Computed values

According to r2SCAN+U, LiGaUBr6 (P-31c, #163) has a quadrupole coupling size (Ga) of 2.64 MHz, a highest NQR line (Ga) of 1.35 MHz, a field gradient Vzz (Br) of 10.4 ×10²¹ V/m², a field gradient's asymmetry (Br) of 0.98, a quadrupole coupling size (Br) of 77.3 MHz and a highest NQR line (Br) of 44.5 MHz. According to DFT-r2SCAN, Sr(HF2)2 (Fddd) has a quadrupole coupling size (H) of 0.060 MHz, a highest NQR line (H) of 0.045 MHz, a field gradient Vzz (F) of 10.7 ×10²¹ V/m² and a field gradient's asymmetry (F) of 0.27. According to DFT-r2SCAN, TiNbCuAu (P4mm, #99) has a quadrupole coupling size (Nb) of 29.9 MHz, a highest NQR line (Nb) of 4.99 MHz, a field gradient Vzz (Cu) of 0.27 ×10²¹ V/m², a field gradient's asymmetry (Cu) of 0.00, a quadrupole coupling size (Cu) of 1.41 MHz and a highest NQR line (Cu) of 0.705 MHz. According to DFT-r2SCAN, Cs4Na3CeF12 (Im-3m) has a quadrupole coupling size (Na) of 3.76 MHz and a highest NQR line (Na) of 1.89 MHz. At the r2SCAN+rVV10 level, RbLiWS4 (P21/m, #11) shows a quadrupole coupling size (Li) of 0.083 MHz, a highest NQR line (Li) of 0.042 MHz, a field gradient Vzz (W) of -3.23 ×10²¹ V/m² and a field gradient's asymmetry (W) of 0.01. According to DFT-r2SCAN, RbNaGeF6 (P312, #149) has a quadrupole coupling size (Na) of 2.38 MHz, a highest NQR line (Na) of 1.19 MHz, a field gradient Vzz (Ge) of 0.33 ×10²¹ V/m², a field gradient's asymmetry (Ge) of 0.00, a quadrupole coupling size (Ge) of 1.57 MHz and a highest NQR line (Ge) of 0.261 MHz. At the DFT-r2SCAN level, Sr2Tc2Si2C (C2/m) shows a quadrupole coupling size (Tc) of 16.2 MHz, a highest NQR line (Tc) of 2.50 MHz, a field gradient Vzz (Si) of 4.62 ×10²¹ V/m², a field gradient's asymmetry (Si) of 0.59, a field gradient Vzz (C) of -3.38 ×10²¹ V/m² and a field gradient's asymmetry (C) of 0.37. According to r2SCAN+U+rVV10, MgCrCl4 (C2/c, #15) has a quadrupole coupling size (Cr) of 24.0 MHz and a highest NQR line (Cr) of 12.1 MHz. At the DFT-r2SCAN level, CaCu4Sb2 (R-3m, #166) shows a quadrupole coupling size (Sb) of 23.9 MHz and a highest NQR line (Sb) of 7.16 MHz. At the r2SCAN+U level, Sr2TaVO6 (I4/m, #87) shows a quadrupole coupling size (Ta) of 320 MHz, a highest NQR line (Ta) of 68.6 MHz, a field gradient Vzz (V) of -7.91 ×10²¹ V/m², a field gradient's asymmetry (V) of 0.00, a quadrupole coupling size (V) of 9.94 MHz and a highest NQR line (V) of 2.13 MHz. According to r2SCAN+rVV10, Na3Br2Cl (Immm) has a quadrupole coupling size (Cl) of 1.29 MHz and a highest NQR line (Cl) of 0.695 MHz. According to DFT-r2SCAN, Pd2CuIn3 (P4/mmm, #123) has a quadrupole coupling size (Cu) of 7.30 MHz and a highest NQR line (Cu) of 3.65 MHz. According to r2SCAN+rVV10, CsCuTcBr6 (P312, #149) has a quadrupole coupling size (Cu) of 4.80 MHz, a highest NQR line (Cu) of 2.40 MHz, a field gradient Vzz (Tc) of 0.183 ×10²¹ V/m², a field gradient's asymmetry (Tc) of 0.84, a quadrupole coupling size (Tc) of 0.570 MHz and a highest NQR line (Tc) of 0.089 MHz. According to DFT-r2SCAN, Ca4GaNbO8 (P21/c, #14) has a quadrupole coupling size (Nb) of 25.4 MHz and a highest NQR line (Nb) of 3.98 MHz. At the DFT-r2SCAN level, SrTiAsF (P4/nmm) shows a quadrupole coupling size (Ti) of 2.02 MHz, a highest NQR line (Ti) of 0.432 MHz, a field gradient Vzz (As) of -1.30 ×10²¹ V/m², a field gradient's asymmetry (As) of 0.00, a quadrupole coupling size (As) of 9.80 MHz and a highest NQR line (As) of 4.90 MHz. According to r2SCAN+rVV10, MnScInSe3 (Cmcm, #63) has a quadrupole coupling size (Sc) of 11.4 MHz, a highest NQR line (Sc) of 2.44 MHz, a field gradient Vzz (In) of -2.10 ×10²¹ V/m², a field gradient's asymmetry (In) of 0.67, a quadrupole coupling size (In) of 39.1 MHz and a highest NQR line (In) of 6.28 MHz. At the r2SCAN+rVV10 level, Fr2LiAlAs2 (Ibam) shows a quadrupole coupling size (As) of 44.1 MHz and a highest NQR line (As) of 22.2 MHz. At the DFT-r2SCAN level, Co2AlGe (P4/mmm) shows a quadrupole coupling size (Al) of 3.40 MHz, a highest NQR line (Al) of 1.02 MHz, a field gradient Vzz (Ge) of -2.73 ×10²¹ V/m², a field gradient's asymmetry (Ge) of 0.00, a quadrupole coupling size (Ge) of 12.9 MHz and a highest NQR line (Ge) of 2.15 MHz. At the DFT-r2SCAN level, EuZnSbF (P4/nmm) shows a quadrupole coupling size (Zn) of 4.05 MHz, a highest NQR line (Zn) of 1.22 MHz, a field gradient Vzz (Sb) of 1.36 ×10²¹ V/m², a field gradient's asymmetry (Sb) of 0.11, a quadrupole coupling size (Sb) of 17.8 MHz and a highest NQR line (Sb) of 5.33 MHz. At the r2SCAN+U+rVV10 level, CsNiIrBr6 (P312, #149) shows a quadrupole coupling size (Ni) of 2.40 MHz, a highest NQR line (Ni) of 1.20 MHz, a field gradient Vzz (Br) of 34.4 ×10²¹ V/m², a field gradient's asymmetry (Br) of 0.88, a quadrupole coupling size (Br) of 257 MHz and a highest NQR line (Br) of 144 MHz. According to r2SCAN+U, BaCoIrO6 (P312, #149) has a quadrupole coupling size (Co) of 15.5 MHz, a highest NQR line (Co) of 3.27 MHz, a field gradient Vzz (O) of 6.21 ×10²¹ V/m², a field gradient's asymmetry (O) of 0.83, a quadrupole coupling size (O) of 3.85 MHz and a highest NQR line (O) of 1.05 MHz. At the DFT-r2SCAN level, ScRu (Imma, #74) shows a quadrupole coupling size (Ru) of 37.1 MHz and a highest NQR line (Ru) of 10.9 MHz. At the DFT-r2SCAN level, ZrZnSi (P-6m2) shows a quadrupole coupling size (Zn) of 0.322 MHz, a highest NQR line (Zn) of 0.097 MHz, a field gradient Vzz (Si) of -0.21 ×10²¹ V/m² and a field gradient's asymmetry (Si) of 0.00. At the DFT-r2SCAN level, Ba2MgPd4In3 (P-4m2) shows a quadrupole coupling size (Mg) of 6.04 MHz and a highest NQR line (Mg) of 1.81 MHz. According to DFT-r2SCAN, Sr2NiZnGa2 (Ibam, #72) has a quadrupole coupling size (Zn) of 1.95 MHz, a highest NQR line (Zn) of 0.577 MHz, a field gradient Vzz (Ga) of 3.03 ×10²¹ V/m², a field gradient's asymmetry (Ga) of 0.17, a quadrupole coupling size (Ga) of 12.5 MHz and a highest NQR line (Ga) of 6.29 MHz. At the DFT-r2SCAN level, MgInAlO4 (P4122, #91) shows a quadrupole coupling size (In) of 117 MHz, a highest NQR line (In) of 19.3 MHz, a field gradient Vzz (Al) of -0.43 ×10²¹ V/m², a field gradient's asymmetry (Al) of 0.54, a quadrupole coupling size (Al) of 1.53 MHz and a highest NQR line (Al) of 0.437 MHz. At the DFT-r2SCAN level, Rb2LiBO3 (C2, #5) shows a quadrupole coupling size (B) of 2.54 MHz and a highest NQR line (B) of 1.27 MHz. At the DFT-r2SCAN level, KH2Cl3 (C2/c, #15) shows a quadrupole coupling size (H) of 0.084 MHz and a highest NQR line (H) of 0.064 MHz. At the DFT-r2SCAN level, Bi5TiNbWO15 (C2) shows a quadrupole coupling size (Nb) of 39.1 MHz and a highest NQR line (Nb) of 6.46 MHz. At the r2SCAN+rVV10 level, Cs3Gd2Br9 (R-3c) shows a quadrupole coupling size (Gd) of 152 MHz and a highest NQR line (Gd) of 75.9 MHz. According to DFT-r2SCAN, HfNbRu2 (P4/mmm, #123) has a quadrupole coupling size (Nb) of 1.00 MHz, a highest NQR line (Nb) of 0.167 MHz, a field gradient Vzz (Ru) of 1.75 ×10²¹ V/m², a field gradient's asymmetry (Ru) of 0.00, a quadrupole coupling size (Ru) of 19.5 MHz and a highest NQR line (Ru) of 5.85 MHz. At the r2SCAN+U level, Pr2NiZrO6 (P21/c, #14) shows a quadrupole coupling size (Zr) of 7.23 MHz and a highest NQR line (Zr) of 1.98 MHz.